monoclinic AgSbOS (space group P21) | DFT (r2SCAN) | mean Bader basin volume V_Bader of Ag: 23.0 Å^3 | mean Bader basin volume V_Bader of Sb: 22.7 Å^3 | mean Bader basin volume V_Bader of O: 15.6 Å^3 | mean Bader basin volume V_Bader of S: 25.0 Å^3